Calculated properties

Task: estimate the r2SCAN result for Cr₂VO₆ (P4₂/mnm).
Answer: shear modulus G 118 GPa and elastic modulus 306 GPa

Q: What does r2SCAN give for TaCu₃ (P4/mmm)?
A: The shear modulus G is 48 GPa and the elastic modulus is 133 GPa.

Task: estimate the r2SCAN+U result for Fe₅SiO₈ (R3m).
Answer: shear modulus G 68 GPa and elastic modulus 181 GPa

Task: estimate the r2SCAN+rVV10 result for Cs₂WSe₄ (Pnma).
Answer: shear modulus G 9 GPa and elastic modulus 22 GPa

Task: estimate the r2SCAN result for KNOF₂ (Pnma).
Answer: shear modulus G 9 GPa and elastic modulus 23 GPa

Q: What does r2SCAN give for beta-PbF₂?
A: The shear modulus G is 25 GPa and the elastic modulus is 67 GPa.
Experimentally, it has a shear modulus of 22.7 GPa (β) and a Young's modulus of 60.6 GPa (β).

Q: What does r2SCAN give for MnFe₃Ga (P2₁/m)?
A: The shear modulus G is 57 GPa and the elastic modulus is 149 GPa.

Task: estimate the r2SCAN result for Ga₂Ti₅N₃ (R3̄m).
Answer: shear modulus G 123 GPa and elastic modulus 301 GPa